Computed values

CHGNet 0.3.0 (machine-learned potential) run on WTiNa2O6 in R3 finished: average volume per atom = 11.7 A^3/atom
DFT (PBEsol) run on GeSi2 in P-3m1 finished: calculated bandgap = 0.45 eV
r2SCAN meta-GGA run on galena (PbS) in Fm-3m, (001) surface, 14.9 Å film finished: ionisation energy = 4.43 eV; vs observed: PbS (Fm-3m): ionisation energy 5 eV (photoemission threshold)
DFT (PBE) run on Hg3Li in P63/mmc, (0001) surface, 12.0 Å film (remark: doubtful) finished: surface energy per unit area = 0.35 J m-2
DFT (PBE) run on Ti2CSi(100) in Pmn21, d_slab = 6.0 Å finished: surface energy per unit area = 1.96 J m-2
r2SCAN meta-GGA run on SrCa2Cu3O6 in P2/m finished: average DOS within approximately ±0.4 eV of the Fermi level = 0.177 states/eV per atom
PET-OMAD-S+D3(BJ) (machine-learned potential) run on AlH3 in R-3c, (11-20) surface, 11.2 Å film finished: surface energy per unit area = 0.95 J m-2
MACE-MPA-0 (machine-learned potential) run on Zn3CuNi2 in P4/mmm (remark: without LO-TO splitting) finished: maximum zone-center phonon frequency (no LO-TO splitting) = 225 cm^-1
r2SCAN meta-GGA run on Mo2Ta2CN in I-4m2, substitutional W impurity at the Mo site, substitution level 1/10 finished: average DOS within approximately ±0.4 eV of the Fermi level = 0.421 states/eV per atom
DFT (PBEsol) run on In3Ga2As3Sb2 in R3m (remark: without LO-TO splitting) finished: maximum zone-center phonon frequency (no LO-TO splitting) = 243 cm^-1
PBE+D3(BJ) run on AlInSb2 in I-42d finished: bulk modulus K = 48 GPa
rev-vdW-DF2 run on Sb3GaSeS3Te2 in Cm, 2D sheet, 1L nanosheet finished: effective mass of electrons = 0.21 m_e
PBE+D3(BJ) run on Sn2GeSe6 in C2/m (remark: doubtful: the gap is so narrow that the bands may be crossed or inverted) finished: calculated bandgap = 0.03 eV
DFT-LDA run on InGa3S4 in P3m1, neutral Ga vacancy (site 2 of 3), 32-atom cell (remark: doubtful: the moment doesn't fit the electron count, so bands are partly filled on this k-mesh) finished: total magnetic moment per cell = 0.768 Bohr magnetons, largest single-site spin moment (m_max) = 0.111 Bohr magnetons
HSE06 hybrid DFT run on Zr3HfSe4Te4, 2D sheet finished: ionisation energy = 5.04 eV
DFT (PBE) run on PtIr2Au3 in P4mm finished: average DOS within approximately ±0.4 eV of the Fermi level = 0.661 states/eV per atom